First-principles data

With r2SCAN, we obtain for Ni7Ta in C2/m a D_calc of 10.88 g/cm3, an average distance from each atom to its closest neighbor of 2.467 Å, a length of lattice vector a of 8.006 Å, a cell length b of 3.534 Å, a length of lattice vector c of 7.125 Å and a conventional unit cell angle β of 116.3 degrees. Calculations on Rb2GeBr3Cl2I in P1 with PBEsol yield a volume of 31.5 A^3/atom. Calculations on Hf2MoN2V in Amm2 with r2SCAN yield an enthalpy of formation of -1.00 eV/atom. With PBEsol+D3(BJ), we obtain for Mg2N4SiSn in Aem2 (remark: doubtful: it includes the strain energy of another functional's geometry) an enthalpy of formation of -1.00 eV/atom. Calculations on BiCsSSe in R3m (-1.6% isotropic strain within the (0001) plane) with PBEsol yield an energy relative to the unstrained structure of 3.282 meV atom⁻¹ and an average of the two in-plane principal stresses (tension taken as positive) of -1.072 GPa. With PBEsol, we obtain for In2MgSe6Si in R-3 (lattice parameters set to MgLa2SiSe6 values) a density of electronic states g(E) within roughly 0.2 eV on either side of the Fermi level of 0.165 states/eV per atom. Calculations on CrRbSe2 in R-3m (up-down-up-down spin configuration) with PBEsol+U yield a maximum atom-resolved spin moment of 3.128 μ_B and a total energy with respect to the solution started from parallel spins of 96.98 meV per Cr atom. With HSE06, we obtain for Au6In5 in C2/m (under uniaxial strain of -4.5% in the [100] direction) a volume of 21.0 A^3/atom.